When a surface Ir atom (bonded to 9 Ir, and to Br of the adsorbate; level with the adsorbate-free surface's top heavy atom; one of 3 alike) beside adsorbed atomic Br on clean Ir(111) surface (coverage 0.98 × 10¹⁴ cm⁻²) is calculated with r²SCAN+rVV10, the shortest bond length Ir-Ir is 2.63 Å, the longest bond length Ir-Ir is 2.81 Å and the bond length Ir-Br (to the adsorbate) is 2.59 Å.